Simulation summary

crystal  symmetry  functional  net magnetization [μB/atom]
CaGeSi  P3m1  DFT-r2SCAN  0.00